Simulation summary

Ti3NbO8 [C2/m, no. 12] | DFT (PBE) (remark: doubtful) | DOS within ~0.4 eV of EF: 0.355 states/eV per atom
D019 Rh3Mo | PW91 | DOS within ~0.4 eV of EF: 0.840 states/eV per atom
AlGaSr [P-6m2, no. 187], neutral Al interstitial (Al_i), 24-atom cell | DFT (PBEsol) | DOS within ~0.4 eV of EF: 0.490 states/eV per atom
LaIrSi3 [I4mm], neutral La vacancy, 25-atom cell | revTPSS | DOS within ~0.4 eV of EF: 0.329 states/eV per atom
PdPTe [Cm, no. 8], neutral Te vacancy (VTe), 24-atom cell | DFT-LDA | DOS within ~0.4 eV of EF: 0.433 states/eV per atom
TiHf2N3 [P2/m, no. 10], C dopant on a N site (CN) (site 4 of 4), 1 in 12 | DFT (PBE) | DOS within ~0.4 eV of EF: 0.341 states/eV per atom
rhombohedral Ni3C | DFT (PBEsol) | DOS within ~0.4 eV of EF: 0.591 states/eV per atom
NiPdCoFe [Pmmm, no. 47] | DFT (PBEsol) | DOS within ~0.4 eV of EF: 0.818 states/eV per atom | degree of spin polarisation around EF: -54.51 % | largest local magnetic moment (spin contribution): 2.850 μ_B
NbSnS3Se [P3m1] | LAK | DOS within ~0.4 eV of EF: 0.341 states/eV per atom
ordered PdSi0.5Ge0.5 [Pmc2_1, no. 26] | r2SCAN meta-GGA | DOS within ~0.4 eV of EF: 0.243 states/eV per atom
NbHfC2 [P4/mmm, no. 123] | r2SCAN+SOC | DOS within ~0.4 eV of EF: 0.255 states/eV per atom
Mo3TiS8 [P-6m2, no. 187], Nb dopant on a Mo site (NbMo) (site 2 of 2), 8.33% Nb | rev-vdW-DF2 | DOS within ~0.4 eV of EF: 0.233 states/eV per atom
TaTi2HfSi8 [Pm, no. 6] | DFT (PBEsol) | DOS within ~0.4 eV of EF: 0.354 states/eV per atom
TiTaC2 [R-3m] | AM05 | DOS within ~0.4 eV of EF: 0.291 states/eV per atom
Sn2CSi [P-4m2, no. 115] | DFT-LDA | DOS within ~0.4 eV of EF: 0.089 states/eV per atom
ordered W0.5Mo0.5N [Cm, no. 8], neutral Mo vacancy (VMo) (site 2 of 2), 24-atom cell | DFT (PBE) | DOS within ~0.4 eV of EF: 0.436 states/eV per atom
Al2Ag3Ni3 [Pmm2, no. 25], Cd dopant on an Al site (CdAl) (site 1 of 2), 25% Cd | DFT (PBE) | DOS within ~0.4 eV of EF: 0.615 states/eV per atom
MoZrSe4 [P-6m2, no. 187], neutral O at an interstitial site (O_i), 24-atom cell | DFT (PBE) | DOS within ~0.4 eV of EF: 0.157 states/eV per atom
Ti2CuS4 [I4_1/amd, no. 141], Sn dopant on a Ti site (SnTi), 1 in 8 | DFT (PBE) | DOS within ~0.4 eV of EF: 0.398 states/eV per atom
NbSSe, sheet | r2SCAN meta-GGA (remark: doubtful) | DOS within ~0.4 eV of EF: 0.501 states/eV per atom
Ni2Pt [P-3m1, no. 164] | DFT (PBEsol) | DOS within ~0.4 eV of EF: 1.450 states/eV per atom | degree of spin polarisation around EF: -60.76 % | largest local magnetic moment (spin contribution): 0.737 μ_B
C54 TiSi2 [Fddd, no. 70], Nb dopant on a Ti site (NbTi), 1 in 12 | DFT (PBE) | DOS within ~0.4 eV of EF: 0.345 states/eV per atom
Fe2Lu [Fd-3m, no. 227], Ta dopant on a Lu site (TaLu), 12.5% Ta | LAK | DOS within ~0.4 eV of EF: 0.650 states/eV per atom | degree of spin polarisation around EF: -49.50 % | total spin moment per cell: 28.98 μ_B | largest local magnetic moment (spin contribution): 2.705 μ_B
TaSiAs [P4/nmm, no. 129], neutral O at an interstitial site (O_i), 24-atom cell | r2SCAN meta-GGA | DOS within ~0.4 eV of EF: 0.236 states/eV per atom